Computed values

## InAl₅Sb₆ (C222, no. 21), neutral Al monovacancy (site 2 of 3), 24-atom supercell
PBEsol results
average outward displacement of the defect's nearest neighbors: -0.262 angstrom
max. displacement of host atoms: 0.360 angstrom

## RuRhAl2 (Pm), neutral Rh vacancy (site 1 of 3), 24-atom cell
PBE results
average outward displacement of the defect's nearest neighbors: -0.035 angstrom
max. displacement of host atoms: 0.048 angstrom

## Fe3CoB2 (Fmm2), neutral Co-on-Fe antisite (next to 4 B, 4 Co and 7 Fe), 36-atom cell
PBE results
average outward displacement of the defect's nearest neighbors: -0.001 angstrom
max. displacement of host atoms: 0.010 angstrom

## SnSiGe₂ (Pm, no. 6), neutral Ge monovacancy (site 1 of 6), 24-atom supercell
r2SCAN results
average outward displacement of the defect's nearest neighbors: -0.541 angstrom
max. displacement of host atoms: 2.351 angstrom

## Cd₂SbAuTe₅ (P3m1, no. 156), neutral antisite Cd on the Sb sublattice, 36-atom supercell
PBE+D3(BJ) results
average outward displacement of the defect's nearest neighbors: -0.052 angstrom
max. displacement of host atoms: 0.118 angstrom

## BeZnO₂ (I4̄2d, no. 122), neutral Zn monovacancy, 32-atom supercell
PBE results
average outward displacement of the defect's nearest neighbors: 0.182 angstrom
max. displacement of host atoms: 0.184 angstrom

## In₄PAs₂Sb (Cmmm, no. 65), neutral Sb monovacancy, 32-atom supercell
PBEsol results
average outward displacement of the defect's nearest neighbors: 0.027 angstrom
max. displacement of host atoms: 0.115 angstrom

## Ti₇WC₄ (R3m, no. 160), neutral C monovacancy (next to 5 Ti and 1 W), 24-atom supercell
r2SCAN results
average outward displacement of the defect's nearest neighbors: 0.013 angstrom
max. displacement of host atoms: 0.114 angstrom

## CuAu-ordered Ga₂SbAs, neutral Ga monovacancy, 32-atom supercell
PBE results
average outward displacement of the defect's nearest neighbors: -0.300 angstrom
max. displacement of host atoms: 0.468 angstrom

## W₂As₃ (C2/m, no. 12), neutral W monovacancy (8-fold site), 30-atom supercell
PBEsol results
average outward displacement of the defect's nearest neighbors: -0.088 angstrom
max. displacement of host atoms: 0.171 angstrom

## Ti2InC (P63/mmc), neutral C vacancy, 32-atom cell
PBE results
average outward displacement of the defect's nearest neighbors: 0.081 angstrom
max. displacement of host atoms: 0.083 angstrom

## TaP₄ (C2/c, no. 15), neutral P monovacancy (next to 2 P and 2 Ta), 30-atom supercell
PBEsol results
average outward displacement of the defect's nearest neighbors: -0.080 angstrom
max. displacement of host atoms: 0.263 angstrom